Gallium-site germanium (Ge_{Ga}) in Cu₂MnGaSe₄ (I4̄2m, No. 121) (substitution level 1/4) was studied in DFT (PBEsol), where its lattice constant a equals 5.576 Å, its c equals 11.00 Å, its mean dopant-site bond length (CN = 4) equals 2.432 Å and its volumetric strain based on volume per atom equals 0.413 %.